Computed values

* clean W(110), bis(cyclopentadienyl)dihydridomolybdenum adsorbed on a full inhibitor layer of aniline (bound by aniline → C6H6N* + ½ H2; 2.0 per nm²), less one molecule per cell,, at a gas pressure of 10 Pa, in a 1.48 nm² simulation cell: transition-state theory on optB88-vdW//r²SCAN+rVV10 (remark: not checked against measurements; with estimated vibrations) log₁₀ of the equilibrium fractional surface coverage of the undissociated molecule at 250 °C, reactions excluded 0.0
* amorphous HfO2 surface with an OH density of 6.7 nm⁻², tetrakis(tert-butoxo)hafnium adsorbed on a full inhibitor layer of ethanol (bound by EtOH + OH* → C2H5O* + H2O; 5.9 per nm²), at a gas pressure of 10 Pa, in a 1.19 nm² simulation cell: transition-state theory on rev-vdW-DF2//r²SCAN+rVV10 (remark: not checked against measurements; crowded by its periodic images; one patch of a glass that a learned potential made; with estimated vibrations) log₁₀ of the equilibrium fractional surface coverage of the undissociated molecule at 250 °C, reactions excluded -9.0
* bare Ru(0001), (tert-butylimido)tris(dimethylamido)tantalum adsorbed on a full inhibitor layer of aniline (bound by aniline → C6H6N* + ½ H2; 1.9 per nm²), less one molecule per cell,, 1.57 nm² cell, gas at 10 Pa: transition-state theory on rev-vdW-DF2//r²SCAN+rVV10 (remark: not checked against measurements; with estimated vibrations) log₁₀ of the equilibrium fractional surface coverage of the undissociated molecule at 250 °C, reactions excluded 0.0
* amorphous Al2O3 surface with an OH density of 7.2 nm⁻², MoOCl4 adsorbed on a full inhibitor layer of bis(dimethylamino)dimethylsilane (bound by SiMe2(NMe2)2 + H* → SiC4H12N* + C2H7N; 1.8 per nm²), at a gas pressure of 10 Pa, in a 1.11 nm² simulation cell: transition-state theory on optB88-vdW//r²SCAN+rVV10 (remark: not checked against measurements; one patch of a glass that a learned potential made; the slab has a lower form; with estimated vibrations) log₁₀ of the equilibrium fractional surface coverage of the undissociated molecule at 400 °C, reactions excluded -6.7
* amorphous SiO2 surface with an OH density of 4.1 nm⁻², tetraisopropoxohafnium adsorbed on a full inhibitor layer of acetic acid (bound by AcOH + OH* → C2H3O2* + H2O; 3.4 per nm²), at a gas pressure of 10 Pa, in a 1.45 nm² simulation cell: transition-state theory on optB88-vdW//r²SCAN+rVV10 (remark: not checked against measurements; one patch of a glass that a learned potential made; the slab has a lower form; with estimated vibrations) log₁₀ of the equilibrium fractional surface coverage of the undissociated molecule at 250 °C, reactions excluded -1.1
* amorphous Ta2O5 surface with an OH density of 4.7 nm⁻², bis(ethylcyclopentadienyl)ruthenium adsorbed on a full inhibitor layer of aniline (bound by aniline + OH* → C6H6N* + H2O; 3.9 per nm²), at a gas pressure of 10 Pa, in a 1.27 nm² simulation cell: transition-state theory on r²SCAN+rVV10 (remark: not checked against measurements; one patch of a glass that a learned potential made; the slab has a lower form; with estimated vibrations) log₁₀ of the equilibrium fractional surface coverage of the undissociated molecule at 250 °C, reactions excluded -8.4
* Cu2O(100) with 5.6 bridging OH per nm² (a model of copper's native oxide), trimethoxy(propyl)silane adsorbed, 1.43 nm² cell, gas at 10 Pa: transition-state theory on HSE06-D3(BJ)//r²SCAN+rVV10 (remark: not checked against measurements) log₁₀ of the equilibrium fractional surface coverage of the undissociated molecule at 250 °C, reactions excluded -4.6
* clean Cu(111), H2O adsorbed on a full inhibitor layer of HCOOH (bound by HCOOH → CHO2* + ½ H2; 6.7 per nm²), at a gas pressure of 10 Pa, in a 1.48 nm² simulation cell: transition-state theory on rev-vdW-DF2//r²SCAN+rVV10 (remark: r2SCAN+rVV10 missed its lab check on layers' densities and losses; includes a rearrangement of the surface) log₁₀ of the equilibrium fractional surface coverage of the undissociated molecule at 250 °C, reactions excluded -7.9
* a-Si3N4 slab terminated by NH2 (4.3 nm⁻²) and NH (4.3 nm⁻²), bis(ethylcyclopentadienyl)ruthenium adsorbed on a full inhibitor layer of pivalic acid (bound by tBuCOOH + NH2* → C5H9O2* + NH3; 3.4 per nm²), at a gas pressure of 10 Pa, in a 1.16 nm² simulation cell: transition-state theory on HSE06-D3(BJ)//r²SCAN+rVV10 (remark: not checked against measurements; one patch of a glass that a learned potential made; the slab has a lower form; with estimated vibrations) log₁₀ of the equilibrium fractional surface coverage of the undissociated molecule at 250 °C, reactions excluded -9.1
* bare TiN(100), tricarbonyl(trimethylenemethane)ruthenium adsorbed on a full inhibitor layer of aniline (bound by aniline → C6H6N* + ½ H2; 4.5 per nm²), 1.78 nm² cell, gas at 10 Pa: transition-state theory on optB88-vdW//r²SCAN+rVV10 (remark: not checked against measurements; its electronic state is in doubt; with estimated vibrations) log₁₀ of the equilibrium fractional surface coverage of the undissociated molecule at 250 °C, reactions excluded -9.4
* amorphous WO3 with 4.1 OH/nm² (model of the native oxide on W), bis(ethylcyclopentadienyl)ruthenium adsorbed on a full inhibitor layer of bis(dimethylamino)dimethylsilane (bound by SiMe2(NMe2)2 + 2 H* → SiC4H13N* + C2H7N; 2.0 per nm²), at a gas pressure of 10 Pa, in a 1.46 nm² simulation cell: transition-state theory on ωB97M-V//r²SCAN+rVV10 (remark: not checked against measurements; one patch of a glass that a learned potential made; with estimated vibrations) log₁₀ of the equilibrium fractional surface coverage of the undissociated molecule at 250 °C, reactions excluded -5.9
* clean Mo(110), Mo(C6H6)2 adsorbed on a full inhibitor layer of acetic acid (bound by AcOH → C2H3O* + O* + ½ H2; 3.9 per nm²), less one molecule per cell,, at a gas pressure of 10 Pa, in a 1.54 nm² simulation cell: transition-state theory on rev-vdW-DF2//r²SCAN+rVV10 (remark: not checked against measurements; a structure isn't fully relaxed; with estimated vibrations) log₁₀ of the equilibrium fractional surface coverage of the undissociated molecule at 250 °C, reactions excluded -3.8
* amorphous InGaZnO4 surface with an OH density of 6.9 nm⁻², HfCl4 adsorbed on a full inhibitor layer of (dimethylamino)trimethylsilane (bound by SiMe3(NMe2) + H* → SiC3H9* + C2H7N; 3.4 per nm²), less one molecule per cell,, at a gas pressure of 10 Pa, in a 1.16 nm² simulation cell: transition-state theory on ωB97M-V//r²SCAN+rVV10 (remark: not checked against measurements; it binds more strongly between the inhibitors; one patch of a glass that a learned potential made; the slab has a lower form; with estimated vibrations) log₁₀ of the equilibrium fractional surface coverage of the undissociated molecule at 250 °C, reactions excluded -8.0
* bare C54-phase TiSi2(001), tetrakis(dimethylamido)hafnium adsorbed on a full inhibitor layer of bis(dimethylamino)dimethylsilane (bound by SiMe2(NMe2)2 → SiC4H12N* + C2H6N*; 1.3 per nm²), at a gas pressure of 10 Pa, in a 1.57 nm² simulation cell: transition-state theory on r²SCAN+rVV10 (remark: not checked against measurements; the slab has a lower form; with estimated vibrations) log₁₀ of the equilibrium fractional surface coverage of the undissociated molecule at 250 °C, reactions excluded -9.4
* hydroxylated m-ZrO2(-111) with 4.5 bridging OH/nm², tetrakis(dimethylamido)hafnium adsorbed on a full inhibitor layer of acetylacetone (enol) (bound by Hacac + OH* → C5H7O2* + H2O; 3.0 per nm²), at a gas pressure of 10 Pa, in a 1.33 nm² simulation cell: transition-state theory on HSE06-D3(BJ)//r²SCAN+rVV10 (remark: not checked against measurements; with estimated vibrations) log₁₀ of the equilibrium fractional surface coverage of the undissociated molecule at 250 °C, reactions excluded -9.8
* H-passivated Ge(100)-2×1 with each dimer atom bonded to one H, PCl3 adsorbed, at a gas pressure of 10 Pa, in a 1.28 nm² simulation cell: transition-state theory on ωB97M-V//r²SCAN+rVV10 (remark: not checked against measurements) log₁₀ of the equilibrium fractional surface coverage of the undissociated molecule at 250 °C, reactions excluded -8.9